DFT results

formula; space group; theory; result
bcc SF6; Im-3m; rev-vdW-DF2; formation enthalpy -1.78 eV atom⁻¹
Mg2ZrIn3 (010) surface; Cmmm; r2SCAN; E_vac − E_F 3.99 eV
Ag2Ga2Se3S; C2; AMSET without the carriers' screening of phonons (r2SCAN's bands fitted to HSE06's, with spin-orbit coupling); electron mobility at n = 10¹⁹ cm⁻³ and 600 K (AMSET) 113 cm² V⁻¹ s⁻¹
FeAl3; P42/mnm; HSE06; largest principal value of the lattice thermal conductivity tensor at 300 K (HSE06, phonon BTE) 11.05 W/(m·K)